We ran r²SCAN+U on MnMg3K4F12 (Im-3m) and found that its other spins edge below the valence band top is 2.81 eV and its other spins edge above the conduction band bottom is 0.27 eV.